When monoclinic HfSi4Ge2C7 in Cm, no. 8 is calculated with PBEsol, the energy of formation is 0.01 eV per atom.
When FeZn2Al6 in P-62m is calculated with HSE06 (remark: doubtful: it includes the strain energy of another functional's geometry), the energy of formation is 0.05 eV per atom.
We ran MS2 on TaSn2S3TeSe2 in Cm (remark: doubtful: it includes the strain energy of another functional's geometry) and found that its energy of formation is -0.50 eV per atom.
When orthorhombic MnBiSe2Br in Pnma, no. 62 is calculated with r2SCAN (remark: not the ground state), the energy of formation is -0.82 eV per atom.
We ran OFR2 on hexagonal Bi2Ge3O9 in P6_3/m, no. 176 (remark: doubtful: it includes the strain energy of another functional's geometry) and found that its energy of formation is -1.55 eV per atom.
We ran PBEsol on filled beta-Mn-type Mo3Ni2N and found that its energy of formation is -0.36 eV per atom.
We ran PBEsol on hexagonal BaCaAs2 in P-6m2, no. 187 and found that its energy of formation is -1.08 eV per atom.
We ran HSE06 on Fe4AsP3Se4 in P1 and found that its energy of formation is -0.06 eV per atom.
When orthorhombic Nb3WMo2 in Imma, no. 74 is calculated with SG4 (remark: doubtful: it includes the strain energy of another functional's geometry), the energy of formation is -0.10 eV per atom.
When Zr6MoRh in I4/mmm is calculated with PET-OMAD-S (machine-learned potential), the energy of formation is -0.21 eV per atom.
When La5InSe4 in I4/m is calculated with PBEsol, the energy of formation is -1.68 eV per atom.
When monoclinic Sc5GeSe3S2 in Cm, no. 8 is calculated with r2SCAN, the energy of formation is -1.88 eV per atom.
When VSe2 in P63/mmc is calculated with LDA (remark: doubtful: it includes the strain energy of another functional's geometry), the energy of formation is -0.71 eV per atom.
We ran rev-vdW-DF2 on tetragonal Ti2MoAl in P4/mmm, no. 123 (remark: doubtful: it includes the strain energy of another functional's geometry) and found that its energy of formation is -0.34 eV per atom.
When orthorhombic ZrRh in Cmcm, no. 63 is calculated with optPBE-vdW, the energy of formation is -0.84 eV per atom.
When monoclinic HgZnSe2 in Cm, no. 8 is calculated with PET-MAD-S 1.6 (machine-learned potential), the energy of formation is -0.55 eV per atom.
We ran PET-OMat-S (machine-learned potential) on tetragonal Co4PdPt4Ni4 in I4/m, no. 87 and found that its energy of formation is -0.05 eV per atom.
When tetragonal V5RuFe4 in P4/mmm, no. 123 is calculated with TM (remark: doubtful: it includes the strain energy of another functional's geometry), the energy of formation is -0.16 eV per atom.
We ran PBEsol on rhombohedral MgCdSn2O6 in R3, no. 146 and found that its energy of formation is -1.86 eV per atom.
We ran LDA on monoclinic Sr2AlGeBi in P2_1/m, no. 11 (remark: doubtful: it includes the strain energy of another functional's geometry) and found that its energy of formation is -0.59 eV per atom.
We ran HSE06 on monoclinic Ba4In4AsP3 in Pm, no. 6 (remark: doubtful: it includes the strain energy of another functional's geometry) and found that its energy of formation is -0.89 eV per atom.
We ran AM05 on orthorhombic Al3PAsSb in C222, no. 21 (remark: doubtful: it includes the strain energy of another functional's geometry) and found that its energy of formation is -0.29 eV per atom.
When trigonal Sr4Ir2O9 in P-3m1, no. 164 is calculated with PBEsol, the energy of formation is -1.95 eV per atom.
When tetragonal Lu2Sc2Cu4O4SeS3 in I4mm, no. 107 is calculated with r2SCAN, the energy of formation is -2.13 eV per atom.
We ran HSE06 on Hf2TiPt2NiAl3 in Amm2 and found that its energy of formation is -0.97 eV per atom.
When orthorhombic K2Hf2BrCl5 in Amm2, no. 38 is calculated with PBEsol, the energy of formation is -1.53 eV per atom.
When tetragonal Ir3Ge in I4/mcm, no. 140 is calculated with r2SCAN, the energy of formation is -0.09 eV per atom.
We ran MACE-MPA-0 (machine-learned potential) on monoclinic Zr2PtGe in P2_1/m, no. 11 and found that its energy of formation is -0.92 eV per atom.
When monoclinic Mo2Sb3 in C2/m, no. 12 is calculated with HSE06 (remark: doubtful: it includes the strain energy of another functional's geometry), the energy of formation is -0.02 eV per atom.
We ran PBEsol on K3In2Br5 in I4/mmm and found that its energy of formation is -1.39 eV per atom.
When tetragonal Mn3Fe4 in I4mm, no. 107 is calculated with PBEsol (remark: doubtful), the energy of formation is 0.00 eV per atom.
We ran HSE06+D3(BJ) on HfZr2S2Te3Se in Cm (remark: doubtful: it includes the strain energy of another functional's geometry) and found that its energy of formation is -1.35 eV per atom.